## amorphous SiO$_{2}$ with 4.1 OH/nm², band of the umbrella of CH3 bonded to O (mixed with the scissor of CH2 bonded to two C; 3 modes per cell) at the reacting site after the step O-H* + Si(nPr)(OMe)3 → O-Si(nPr)(OMe)2* + MeOH, cell area 1.5 nm²
DFT-PBEsol results
remark: such values missed their lab check in r2SCAN+rVV10; one small patch, and a learned potential made the glass; the product may have lower forms
intensity-weighted mean harmonic frequency: 1412 cm^-1

## H-terminated Si(100)-(2×1) (one H per dimer atom), band of the umbrella of CH3 bonded to Si (3 modes per cell) at the reacting site after the step Si-H* + SiMe3Cl → Si-SiMe3* + HCl, cell area 1.2 nm²
DFT-PBEsol results
remark: the product may have lower forms
intensity-weighted mean harmonic frequency: 1199 cm^-1

## beta-Si$_{3}$N$_{4}$ (P6$_{3}$/m), H$_\text{i}$-Ti$_\text{Si}$, charge -2, Cs symmetry, local vibrational mode: the 2nd highest of 7
HSE06 at r2SCAN's lattice results
harmonic wavenumber for a supercell of 84 lattice sites with single-k-point sampling: 1638 cm^-1